First-principles data

Within rev-vdW-DF2, cod adsorbed on Al-terminated θ-CuAl2(001) (cod: 1,5-cyclooctadiene) is found to have a shortest C-Al distance (adsorbate C, surface Al) of 2.03 Å and a maximum C-C bond length within the adsorbate of 1.55 Å. Al/Sc-terminated Al3Sc(111) with adsorbed CHCC was studied in rev-vdW-DF2, where its shortest C-Al distance (adsorbate C, surface Al) equals 2.00 Å, its shortest C-Sc distance (adsorbate C, surface Sc) equals 2.27 Å, its maximum C-C bond length within the adsorbate equals 1.35 Å and its d(C–H) in the adsorbate equals 1.09 Å. Within rev-vdW-DF2, cyclo-[CH2CH2CH2CH2CH] on Al-terminated Al3Ta(110) is found to have a shortest C-Al distance (adsorbate C, surface Al) of 2.04 Å and a maximum C-C bond length within the adsorbate of 1.55 Å. Al/Ir-terminated IrAl(110) with adsorbed CHCC was studied in rev-vdW-DF2, where its shortest C-Al distance (adsorbate C, surface Al) equals 2.08 Å, its shortest C-Ir distance (adsorbate C, surface Ir) equals 2.11 Å, its maximum C-C bond length within the adsorbate equals 1.38 Å and its d(C–H) in the adsorbate equals 1.09 Å.